PBEsol run on ilmenite-type LiAsO3 [R-3, #148], neutral As-site vacancy (V_As), vs. pure elements, 40 atoms/cell (remark: doubtful: it includes the strain energy of another functional's geometry) finished: energy of formation = 11.81 eV
PBE run on PtPdS4, neutral Pd-site vacancy (V_Pd) in a sheet, vs. pure elements, 36 atoms/cell finished: energy of formation = 3.02 eV